DFT results

The reaction Ta(NMe2)5 → Ta(NMe2)4* + NMe2* (Ta(NMe2)5 = pentakis(dimethylamido)tantalum) at a full inhibitor layer of bis(dimethylamino)dimethylsilane (bound by SiMe2(NMe2)2 → SiC6H17N2* + ½ H2; 1.9 per nm²) on bare Ru(0001) surface (1.57 nm² cell) was studied in r²SCAN+rVV10 (remark: an unconfirmed saddle; the inhibitors move aside, over an unknown barrier), where its d(Ta–N) of the reacting pair at the TS equals 3.17 Å and its d(N–Ru) of the reacting pair at the TS equals 3.62 Å. The reaction Ta(NMe2)5 → Ta(NMe2)4* + NMe2* (Ta(NMe2)5 = pentakis(dimethylamido)tantalum) at a full inhibitor layer of acetylacetone (enol) (bound by Hacac → C5H7O2* + ½ H2; 2.7 per nm²) on bare Cu(111) surface (1.48 nm² cell) was studied in r²SCAN+rVV10 (remark: an unconfirmed saddle; the inhibitors move aside, over an unknown barrier), where its d(Ta–N) of the reacting pair at the TS equals 3.43 Å and its d(N–Cu) of the reacting pair at the TS equals 2.04 Å. The reaction Ta(NMe2)5 → Ta(NMe2)4* + NMe2* (Ta(NMe2)5 = pentakis(dimethylamido)tantalum) at a full inhibitor layer of aniline (bound by aniline → C6H6N* + ½ H2; 2.0 per nm²), less one molecule per cell, on bare W(110) (1.48 nm² cell) was studied in r²SCAN+rVV10, where its d(Ta–N) of the reacting pair at the TS equals 3.34 Å and its d(N–W) of the reacting pair at the TS equals 2.13 Å.